MoOS (space group P4/nmm) / LDA / density of states N(E) averaged over approximately EF ± 0.2 eV: 0.562 states/eV per atom
MgGe3O4 (space group I4mm) / rev-vdW-DF2 / average volume per atom: 14.5 Å3/atom
θ-Al2O3, uniaxial strain ∥ [010]: +4.5% / PBE (remark: doubtful) / orientationally averaged effective hole mass (harmonic average): 5.715 m_e
NaCl-type BaO / LDA / orientationally averaged effective hole mass (harmonic average): 0.916 m_e
GeBi2Sb2Te7 (space group P3m1), biaxial ε∥ = +1%, (0001) plane / rev-vdW-DF2 / a: 4.390 angstrom / c: 23.57 angstrom / ρ: 6.870 g/cc / mean NN distance: 3.066 angstrom / min. Sb–1NN distance: 3.043 angstrom / largest Sb–ligand distance in the first coordination shell: 3.207 angstrom
ZrSi2O6 (space group C222), under an applied pressure of 3 GPa / PBEsol (remark: doubtful) / orientationally averaged effective hole mass (harmonic average): 1.877 m_e
Ga4TeSeS2, sheet, +1% biaxial strain in its plane / PBE0@PBE (remark: doubtful) / ionization potential (IP): 6.56 eV
Ge3TiO8 (space group Cmmm) / AM05+U (remark: doubtful: it relaxed to a cell whose proportions differ from the given one's by over 8%) / orientationally averaged effective hole mass (harmonic average): 1.064 m_e